Calculated properties

[r2SCAN ΔSCF on r2SCAN+rVV10 geometries] a-InGaZnO₄ functionalized with OH at 6.9 groups/nm², surface O atom (bonded to H and In, and to Zn of the adsorbate; donating an H bond to O; 2.1 Å below the adsorbate-free surface's top heavy atom) beside the adsorbed product of the step O-H* + O-ZnEt* → (O)2Zn* + C2H6 (earlier: ZnEt2 binds at O-H and loses Et as C2H6), coverage 0.86 × 10¹⁴ cm⁻² (remark: its lab check passed, but had no case like this; one small patch, and a learned potential made the glass; the surface is metastable, as it has a lower form; the product may have lower forms): O 1s core ionization energy (relative to the vacuum level of the surface with no adsorbate, calibrated using one experimental peak) = 535.97 eV, O 1s relative binding energy (substrate line set to zero) = 1.43 eV, initial-state O 1s chemical shift referenced to the substrate signal = 0.63 eV, final-state term of ΔE_B(O 1s) relative to the substrate peak = 0.80 eV
[HSE06 ΔSCF on r2SCAN+rVV10 geometries] bare monoclinic HfO2(-111), O atom (bonded to H and C, and to Hf of the surface; donating an H bond to O) of intact adsorbed EtCOOH, coverage 0.76 per nm² (remark: its lab check passed, but had no case like this; at best metastable, as a reacted form is lower; a bond of the surface opens): O 1s core ionization energy (relative to the vacuum level of the surface with no adsorbate, calibrated using one experimental peak) = 537.72 eV, O 1s relative binding energy (substrate line set to zero) = 2.24 eV
[PBEsol ΔSCF on r2SCAN+rVV10 geometries] hydroxyl-terminated α-Al₂O₃(0001) at a bridging OH coverage of 15.3 nm⁻², O atom (in C5O5W; bonded to C; 2.8 Å above the adsorbate-free surface's top heavy atom; one of 4 alike) of the adsorbed product of the step W(CO)6 → W(CO)5* + CO, coverage 0.73 × 10¹⁴ cm⁻² (remark: its lab check passed, but had no case like this; the product may have lower forms): O 1s core ionization energy (relative to the vacuum level of the surface with no adsorbate, calibrated using one experimental peak) = 537.59 eV, O 1s relative binding energy (substrate line set to zero) = 3.25 eV
[r2SCAN ΔSCF on r2SCAN+rVV10 geometries] hydroxylated monoclinic ZrO₂(1̄11) surface (4.5 bridging OH/nm²), surface O atom (bonded to 3 Zr, and to Si of the adsorbate; 1.0 Å below the adsorbate-free surface's top heavy atom) beside intact adsorbed SiH2Cl2, coverage 0.75 × 10¹⁴ cm⁻² (remark: its lab check passed, but had no case like this; at best metastable, as a reacted form is lower; a bond of the surface opens): O 1s core ionization energy (relative to the vacuum level of the surface with no adsorbate, calibrated using one experimental peak) = 535.11 eV, O 1s relative binding energy (substrate line set to zero) = 0.44 eV, initial-state O 1s chemical shift referenced to the substrate signal = 0.16 eV, final-state term of ΔE_B(O 1s) relative to the substrate peak = 0.28 eV
[HSE06 ΔSCF on r2SCAN+rVV10 geometries] bare β-Ga2O3(010), surface O atom (bonded to Ga, and to C of the adsorbate; 0.4 Å above the adsorbate-free surface's top heavy atom) beside intact adsorbed hexafluoroacetylacetone (enol), coverage 0.73 per nm² (remark: its lab check passed, but had no case like this; the surface is metastable, as it has a lower form; at best metastable, as a reacted form is lower; a bond of the surface opens): O 1s core ionization energy (relative to the vacuum level of the surface with no adsorbate, calibrated using one experimental peak) = 537.55 eV, O 1s relative binding energy (substrate line set to zero) = 1.26 eV
[r2SCAN ΔSCF on r2SCAN+rVV10 geometries] α-cristobalite SiO2(101) with 4.9 single silanols per nm², O atom (in C3H8O2V; bonded to V) of the adsorbed product of the step O-VO(OiPr)2* → O-VHO(OiPr)* + Me2C=O (earlier: VO(OiPr)3 binds at O-H and loses OiPr as iPrOH), coverage 0.61 per nm² (remark: its lab check passed, but had no case like this; the product may have lower forms): O 1s core ionization energy (relative to the vacuum level of the surface with no adsorbate, calibrated using one experimental peak) = 536.90 eV, O 1s relative binding energy (substrate line set to zero) = -1.07 eV, initial-state O 1s chemical shift referenced to the substrate signal = 0.20 eV, final-state term of ΔE_B(O 1s) relative to the substrate peak = -1.27 eV
[r2SCAN ΔSCF on r2SCAN+rVV10 geometries] hydroxylated wurtzite ZnO(0001) surface with 5.6 OH per nm² in bridge sites, surface O atom (bonded to Zn, and to Si of the adsorbate; accepting an H bond from O; 0.6 Å above the adsorbate-free surface's top heavy atom) beside reacted SiH4 (split into SiH3 (on O) and H (on Zn)), coverage 0.92 × 10¹⁴ cm⁻² (remark: its lab check passed, but had no case like this; the slab has an unscreened polarization field; the slab's own field lowers the top's lines by roughly 0.2 eV against the substrate's; other products may be lower): O 1s core ionization energy (relative to the vacuum level of the surface with no adsorbate, calibrated using one experimental peak) = 533.51 eV, O 1s relative binding energy (substrate line set to zero) = 0.23 eV, initial-state O 1s chemical shift referenced to the substrate signal = -0.74 eV
[PBEsol ΔSCF on r2SCAN+rVV10 geometries] pristine C54 TiSi₂(001), O atom (bonded to C and Ti, and to Ti of the surface; one of 2 alike) of intact adsorbed Ti(OiPr)4, coverage 0.64 × 10¹⁴ cm⁻² (remark: its lab check passed, but had no case like this; the thin slab distorts; the surface is metastable, as it has a lower form): BE(O 1s) relative to the Fermi edge with single-line experimental calibration = 531.45 eV
[PBEsol ΔSCF on r2SCAN+rVV10 geometries] hydroxylated cubic bixbyite In₂O₃(111) (3.4 bridging OH/nm²), O atom (in CHO2; bonded to C, and to In of the surface; one of 2 alike) of the adsorbed product of the step OH* + HCOOH → O2CH* + H2O, coverage 0.56 × 10¹⁴ cm⁻² (remark: the product may have lower forms): O 1s core ionization energy (relative to the vacuum level of the surface with no adsorbate, calibrated using one experimental peak) = 536.43 eV, O 1s relative binding energy (substrate line set to zero) = 2.37 eV
[PBEsol ΔSCF on r2SCAN+rVV10 geometries] β-Si₃N₄(0001) (6.0 OH/nm², 6.0 NH/nm²), O atom (bonded to N and Si of the surface; accepting an H bond from O) of adsorbed atomic O, coverage 0.67 × 10¹⁴ cm⁻² (remark: its lab check passed, but had no case like this; the surface is metastable, as it has a lower form; a bond of the surface opens; less sure, as electrons probably drifted into a level that the hole pulls down): O 1s core ionization energy (relative to the vacuum level of the surface with no adsorbate, calibrated using one experimental peak) = 538.57 eV
[HSE06 ΔSCF on r2SCAN+rVV10 geometries] fluorinated rutile TiO₂(110) with terminal and bridging F coverages of 5.2 and 5.2 nm⁻², O atom (bonded to H and C, and to Ti of the surface; donating an H bond to F) of intact adsorbed MeOH, coverage 0.87 × 10¹⁴ cm⁻² (remark: its lab check passed, but had no case like this; one of several forms of this termination; the surface is metastable, as it has a lower form): O 1s core ionization energy (relative to the vacuum level of the surface with no adsorbate, calibrated using one experimental peak) = 539.73 eV, O 1s relative binding energy (substrate line set to zero) = 2.50 eV
[r2SCAN ΔSCF on r2SCAN+rVV10 geometries] GaN(0001), with OH on three in four of the top Ga atoms and H2O on the rest, surface O atom (bonded to 2 H and Ga; donating 2 H bonds to O; level with the adsorbate-free surface's top heavy atom) beside reacted hexafluoroacetylacetone (enol) (split into C5HF6O2 (with no bond to the surface) and H (on O)), coverage 0.95 per nm² (remark: its lab check passed, but had no case like this; the slab has an unscreened polarization field; the surface is metastable, as it has a lower form; the slab's own field lowers the top's lines by roughly 0.2 eV against the substrate's; other products may be lower): O 1s core ionization energy (relative to the vacuum level of the surface with no adsorbate, calibrated using one experimental peak) = 537.56 eV
[r2SCAN ΔSCF on r2SCAN+rVV10 geometries] hydroxylated h-La₂O₃(0001) with 10.0 OH nm⁻², surface O atom (bonded to H and 2 La; accepting an H bond from O, donating an H bond to O; 0.4 Å below the adsorbate-free surface's top heavy atom) beside the adsorbed product of the step OH* + H2O2 → OOH* + H2O, coverage 0.83 × 10¹⁴ cm⁻² (remark: its lab check passed, but had no case like this; one of several forms of this termination; the surface is metastable, as it has a lower form; the product may have lower forms; a little less sure, as it converged slowly): O 1s core ionization energy (relative to the vacuum level of the surface with no adsorbate, calibrated using one experimental peak) = 534.42 eV
[RPBE ΔSCF on r2SCAN+rVV10 geometries] TiN(111), with a full layer of NH in the places of the next N, O atom (in CH3O3S, which has no bond to the surface; bonded to S; accepting an H bond from N; one of 3 alike) of reacted MeSO3H (split into CH3O3S (with no bond to the surface) and H (on N)), coverage 1.08 per nm² (remark: its lab check passed, but had no case like this; an idealized termination; other products may be lower; the hole is probably overscreened in this small cell): BE(O 1s) relative to the Fermi edge with single-line experimental calibration = 531.39 eV